DFT results

wurtzite AlN in P63mc, B on Al's site next to interstitial N, charge +2, spin 1/2, about Cs symmetry, nucleus: Al with 4 N at 1.85 to 1.94 Å, 2.74 Å from the atom with the most spin, mean of 2 alike by r²SCAN on HSE06 geometries => quadrupole coupling eQVzz/h of ²⁷Al 8.23 MHz, net spin on the atom (in its Voronoi cell) 0.018 electrons